Simulation summary

## non-crystalline In-Ga oxide of metal composition In:Ga = 1:2, O atom (bonded to 3 Ga; 3.05 Å from the defect) at an O vacancy with one H 3.4 Å away (charge +1; as H on metal; the missing O was bonded to 1 In and 3 Ga; the metals nearest to the vacant site are Ga at 1.8 Å, Ga at 2.0 Å, Ga at 2.2 Å, In at 2.7 Å and Ga at 3.3 Å)
LAK on r2SCAN geometries results
remark: such values missed their lab check; a learned potential made the glass
¹⁷O quadrupole coupling constant (C_Q): 5.05 MHz